Calculations on AgAl4 (C2/m) with PBEsol yield a shortest interatomic distance d_min of 2.801 angstrom.

With PBE, we obtain for wolframite-type ScTaO4 (P2/c) a shortest interatomic distance d_min of 1.908 angstrom.

Calculations on the (11-20) surface of VGe2Sb (R3m) (5.4 Å film) with PBEsol (remark: doubtful) yield a shortest interatomic distance d_min of 2.249 angstrom.

Calculations on Co6Pd (C2/m) with PBE yield a shortest interatomic distance d_min of 2.457 angstrom.

With r2SCAN, we obtain for NbO2 (niobium dioxide) (C2/m) a shortest interatomic distance d_min of 1.778 angstrom.

With PBE, we obtain for Na2Au2PbGe (Cm) a shortest interatomic distance d_min of 2.568 angstrom.

Calculations on ordered Mg0.5Hg0.25Zn0.25Se (Cm) with PBEsol yield a shortest interatomic distance d_min of 2.460 angstrom.

With r2SCAN, we obtain for Cd2ZnS3 (C2) a shortest interatomic distance d_min of 2.342 angstrom.

With PBE, we obtain for Fe2Pt3Ni (P2/m) a shortest interatomic distance d_min of 2.659 angstrom.

With PBEsol, we obtain for β-Ag2Te (P21/c) a shortest interatomic distance d_min of 2.816 angstrom.

Calculations on GeSiO4 (P21) with PBE yield a shortest interatomic distance d_min of 1.613 angstrom.

Calculations on a (110)-oriented surface of rock-salt lithium hydride (4.2 Å thin film) with PBEsol (remark: doubtful) yield a shortest interatomic distance d_min of 1.919 angstrom.

Calculations on CoCu (P2/m) with PBEsol yield a shortest interatomic distance d_min of 2.422 angstrom.

Calculations on ordered GaAs0.6Sb0.4 (Cm) with PBE yield a shortest interatomic distance d_min of 2.496 angstrom.

Calculations on ordered TiGe0.5Si1.5 (C2) with PBEsol yield a shortest interatomic distance d_min of 2.538 angstrom.

Calculations on TiNbSi4 (P21/m) with PBEsol yield a shortest interatomic distance d_min of 2.410 angstrom.

With LDA, we obtain for TiVSi4 (P2/c) a shortest interatomic distance d_min of 2.438 angstrom.

Calculations on InAlO3 (C2/m) with PBE yield a shortest interatomic distance d_min of 1.774 angstrom.

Calculations on SnGeTe2 (Cm) with PBEsol yield a shortest interatomic distance d_min of 2.851 angstrom.

With PBE, we obtain for Sn2Ge2C (Cm) a shortest interatomic distance d_min of 2.016 angstrom.

With PBEsol, we obtain for CoNiGeSi (P21) a shortest interatomic distance d_min of 2.306 angstrom.

Calculations on W2MoSi6 (C2/m) with PBEsol yield a shortest interatomic distance d_min of 2.584 angstrom.

With PBE, we obtain for ZnSiO3 (zinc metasilicate) (C2/m) a shortest interatomic distance d_min of 1.665 angstrom.

Calculations on HfSnO4 (P2/c) with PBE yield a shortest interatomic distance d_min of 2.068 angstrom.

With PBE, we obtain for a (110)-oriented surface of alpha-potassium borohydride (F-43m) (9.4 Å thin film) a shortest interatomic distance d_min of 1.227 angstrom.

Calculations on Ga2NAs (C2/m) with PBEsol yield a shortest interatomic distance d_min of 1.949 angstrom.

Calculations on IrPtSi2 (P21/m) with PBEsol yield a shortest interatomic distance d_min of 2.391 angstrom.

Calculations on LiMg2Sn (Cm) with LDA yield a shortest interatomic distance d_min of 2.913 angstrom.

With PBEsol, we obtain for YSc2In3N6 (C2/m) a shortest interatomic distance d_min of 2.191 angstrom.

With PBEsol, we obtain for RuNiSi4 (C2/m) a shortest interatomic distance d_min of 2.274 angstrom.

With PBEsol, we obtain for Ag2CuSn (P21/m) a shortest interatomic distance d_min of 2.702 angstrom.

With PBEsol, we obtain for baddeleyite-type titanium dioxide a shortest interatomic distance d_min of 1.874 angstrom.